Computed values

Formula & Case & Method & Remark & Solute binding energy relative to a substitutional site in bulk WSi$_2$, negative if bound [eV] \\
\hline
substitutional Sb on the Si sublattice at the (211) twin boundary in C11b WSi$_2$ & on a Si site at a distance of 3.4 Å from the grain boundary plane, 1 solute atom per 0.85 nm² of boundary & r²SCAN & not checked against measurements & 0.02 \\